First-principles data

monoclinic HfO2, Ti_Hf–N_O, charge +3, at a 3-fold site of O, C1 symmetry, local vibrational mode: the only one | HSE06 at r2SCAN's lattice (remark: its lab check passed, but had no case like this; the structure may be metastable in r2SCAN) | mode frequency (harmonic): 988 cm⁻¹
Si(100)-(2×1), with one OH and one H on each dimer, and every OH on the same side of the row, band of the rock of CH3 bonded to N (mixed with the rock of CH3 bonded to C; the lower in wavenumber of 2 such; 4 modes per cell) at the reacting site after the step O-H* + Hf(NEtMe)4 → O-Hf(NEtMe)3* + HNEtMe, 1.2 nm² cell | PBEsol (remark: the product may have lower forms) | intensity-weighted band center in the harmonic approximation: 1094 cm⁻¹